First-principles data

Q: What does DFT (r2SCAN) give for MgMnC2O6 (#148) (biaxial ε∥ = -1.5%, (10-10) plane)?
A: The volume per atom is 9.6 Å3/atom.

Q: What does LDA (VWN) give for NiIn2 (#225) (in the PdIn2 lattice)?
A: The magnetization M is 0.00 Bohr magnetons per atom.

In the lab, Ti2Rh (phase not stated) shows a Debye temperature of 478 K (calorimetric).
Task: estimate the PET-OMAD-S (machine-learned potential) result for Ti2Rh (#139).
Answer: elastic tensor component C44 90.10 GPa, polycrystalline Poisson's ratio ν (Hill average) 0.302, longitudinal sound speed in the polycrystalline material 5.815 km/s, speed of sound (shear waves, polycrystal) 3.096 km/s and ΘD (elastic) 419.2 K

Task: estimate the DFT (PBEsol) result for Fe2CoIr6 (#162) (biaxial ε∥ = +4.5%, (0001) plane).
Answer: magnetization M 0.79 Bohr magnetons per atom

Task: estimate the MS-B86bl result for ZrGa2Al (#123) (remark: doubtful).
Answer: mean Fermi speed 6.942 10⁵ m/s

Q: What does TM give for Cd6TeSe5 (#157)?
A: The volume per atom is 29.4 Å3/atom.

Q: What does PET-OMat-S (machine-learned potential) give for Y2Se3 (C2/m) (-1.5% biaxial strain in the (001) plane)?
A: The volume per atom is 28.6 Å3/atom.

Task: estimate the DFT (r2SCAN) result for BaCuBSe3 (#12) (P = 6 GPa).
Answer: volume per atom 21.5 Å3/atom